compound  system  theory  remark  O 1s binding energy (referenced to the vacuum level of the adsorbate-free surface, calibrated to one measured line) [eV]  E_B(O 1s) − E_B(substrate O 1s) [eV]  O 1s core-level shift excluding final-state screening, relative to the same line of the substrate [eV]  screening component of the substrate-referenced oxygen 1s binding-energy shift [eV]
(101)-oriented α-cristobalite SiO2 with a single-silanol surface concentration of 4.9 × 10¹⁴ cm⁻²  surface O atom (bonded to Si, and to Hf of the adsorbate; 0.3 Å below the adsorbate-free surface's top heavy atom) beside the adsorbed product of the step O-Hf(NEtMe)3* + N2H4 → O-Hf(NEtMe)2(NHNH2)* + HNEtMe (earlier: Hf(NEtMe)4 binds at O-H and loses NEtMe as HNEtMe), θ = 0.61 nm⁻²  r²SCAN ΔSCF on r²SCAN+rVV10 geometries  its lab check passed, but had no case like this; the product may have lower forms  536.54  -1.43  -0.76  -0.67